Simulation summary

[PBE0-D3(BJ)//ωB97X-D3(BJ)] gaseous AlMe2(NH3), name: amminedimethylaluminium (remark: not checked against measurements): vertical IP = 5.91 eV, first adiabatic ionization energy = 4.95 eV, electron affinity at the fixed neutral geometry = 0.09 eV, EA_adiab = 0.21 eV, vertical electron detachment energy of the anion = 0.40 eV
[scalar-relativistic r2SCAN] isolated Ne⁰–La⁰ atom pair, lowest electronic state identified: E(next) − E(lowest) for the electron configurations found at R = 0.2 Å = 0.18 eV, E(next) − E(lowest) for the electron configurations found at R = 0.25 Å = 0.36 eV, E(next) − E(lowest) for the electron configurations found at R = 0.3 Å = 0.32 eV, E(next) − E(lowest) for the electron configurations found at R = 0.35 Å = 0.14 eV, E(next) − E(lowest) for the electron configurations found at R = 0.4 Å = 0.04 eV, E(next) − E(lowest) for the electron configurations found at R = 0.45 Å = 0.21 eV
[transition-state theory on rev-vdW-DF2//r2SCAN+rVV10] bare Cu(111) surface, bis(ethylcyclopentadienyl)ruthenium adsorbed on a full inhibitor layer of aniline (bound by aniline → C6H6N* + ½ H2; 5.4 per nm²), at a gas pressure of 10 Pa, in a 1.48 nm² simulation cell (remark: not checked against measurements; with estimated vibrations): log10 θ_mol,eq (fractional, non-reactive) at 250 °C = -11.1
[r2SCAN + transition-state theory with a kT/h prefactor] As dangling bond backed by one As atom, one Ga atom and one In atom near the Al2O3 interface with the As-terminated (001) face of In0.5Ga0.5As, 1.3 Å into the In0.5Ga0.5As from interface 1, the upper As-terminated (001) face of In0.5Ga0.5As against Al2O3, total charge 0, reaction: As• + H2O → As-OH + H (remark: one path at one site in one model; the released atom ends up bonded, not free; an end point may not be fully relaxed; more than one step, with one saddle converged; not checked against measurements): log10 of the ZPE-corrected reverse rate constant in s⁻¹ at 125 °C = 9.5, log10 of the ZPE-corrected reverse rate constant in s⁻¹ at 400 °C = 11.1
[r2SCAN+rVV10] tetragonal (P42/nmc) HfO2 with Si on 12.5% of the cation sites, with the dopants filling adjacent cation planes in turn, normal to the polar phase's b axis, stress-free, Hf28Si4O64 cell: effective coordination number of Si = 4.0, average first-shell bond length of Si = 1.666 Å, effective coordination number of Hf = 6.8, average first-shell bond length of Hf = 2.142 Å, effective coordination number of O = 2.8, average first-shell bond length of O = 2.016 Å
[r2SCAN+rVV10] Ru(0001)-(2×2) with 0.25 ML of O in hcp sites, C atom (in C3H7ClSi; bonded to 3 H and C) of reacted Si(nPr)Cl3 (split into C3H7ClSi (on O and Ru) and 2 × Cl (on Ru)), 0.99 nm⁻² coverage (remark: other products may be lower): C–H bond length = 1.09 Å, bonded C–C distance = 1.52 Å, height relative to the topmost heavy atom of the surface before adsorption = 4.3 Å
[r2SCAN+rVV10] P42/nmc-phase Hf0.5Zr0.5O2 whose cation sites are 12.5% Gd and whose O sites are 3.12% vacant, the vacancies compensating the dopant, film constrained in plane to the (111) net of the polar phase, biaxially strained by -2%, own lowest-energy orientation, alloy modeled by one Hf14Zr14Gd4O62 SQS (remark: the tetragonal cell is distorted, and is tetragonal only on average; nearer to cubic than to tetragonal): effective coordination number of O = 3.5, average first-shell bond length of O = 2.162 Å
[transition-state theory on r2SCAN+rVV10] amorphous Si3N4 with 4.3 NH2 and 4.3 NH per nm², dimethylbis(methylcyclopentadienyl)hafnium adsorbed on a full inhibitor layer of acetic acid (bound by AcOH + NH2* → C2H3O2* + NH3; 4.3 per nm²), less one molecule per cell,, 1.16 nm² cell (remark: not checked against measurements; crowded by its periodic images; one patch of a glass that a learned potential made; the slab has a lower form; with estimated vibrations): Arrhenius activation energy for molecular desorption (250 °C) = 0.86 eV, log10 of the pre-exponential factor for molecular desorption in s⁻¹ at 250 °C = 18.4, decadic logarithm of the molecular desorption rate constant in s⁻¹ at 150 °C = 8.1, decadic logarithm of the molecular desorption rate constant in s⁻¹ at 250 °C = 10.1, decadic logarithm of the molecular desorption rate constant in s⁻¹ at 350 °C = 11.4